Calculated properties

compound; symmetry; functional; remark; result
monoclinic Sn3Si2Ge4C3; Cm, monoclinic; HSE06 hybrid DFT; -; "DOS within ~0.4 eV of E_F 0.025 states/eV per atom; formation energy referenced to the R3m phases of SnGe2C and SnSi2C -35.58 meV per atom"
trigonal Pb3Hf2SnO9; P3m1, trigonal; DFT (PBEsol); without LO-TO splitting; highest Γ-point phonon frequency 793 cm^-1